DFT results

BaSrAuO₂I (#12) was studied in DFT (r2SCAN), where its average nearest-neighbor distance around Ba (CN = 3) equals 2.591 Å and its average nearest-neighbor distance around Sr (CN = 3) equals 2.445 Å.